tetragonal Na<sub>2</sub>Ti<sub>3</sub>Te<sub>2</sub> (No. 139) | r2SCAN+rVV10 | net spin moment 0.0 Bohr magnetons per atom
wurtzite BP | the study of doping limits (r2SCAN, against HSE06's band edges) | VBM-referenced Fermi energy at the hole-doping limit -1.19 eV | n-type doping limit below the CBM -0.83 eV
Ba2ZnAs2S6 (P21) | optB86b-vdW | net spin moment 0.0 Bohr magnetons per atom
tetragonal CsGaTa₉Te₄ (P4/mmm) | r2SCAN | E<sub>f</sub> -0.2 eV atom⁻¹
orthorhombic AcZrO<sub>2</sub>N (No. 33) | r2SCAN | calculated smallest direct gap 2.63 eV
monoclinic Ba<sub>2</sub>OsO<sub>6</sub> (No. 12) | r2SCAN | elongation of the Wulff shape 1.2 | ECS flatness 1.02 | percentage of total facet area from the dominant form in the equilibrium morphology 39 % | area-weighted mean surface energy from the Wulff construction 0.31 J/m^2 | nanoparticle formation energy (size 5 nm) -2.041 eV atom⁻¹ | Wulff shape sphericity Ψ 0.89
LiCuTe (F-43m) | r2SCAN+rVV10 | density ρ 5.90 g cm⁻³ | decomposition energy (negative if stable) 15 meV/atom | atomisation energy per atom 3.36 eV atom⁻¹
IrAg27Al4 (Pm-3m) | r2SCAN | shear modulus 32 GPa | modulus of elasticity 87 GPa
tetragonal MnAlSi<sub>2</sub> (No. 129), non-spin-polarized | r2SCAN | volume per atom 13 Å³/atom
realgar (As4S4) (P21/c), (11-1) surface | r2SCAN+rVV10 | ionization energy 5.7 eV
tetragonal Ti<sub>2</sub>Mo<sub>2</sub>MnAlSi<sub>2</sub> (No. 87) | r2SCAN | B<sub>0</sub> 169 GPa
tetragonal TaNb<sub>29</sub>O<sub>31</sub> (No. 75) | r2SCAN | E<sub>f</sub> -2.2 eV atom⁻¹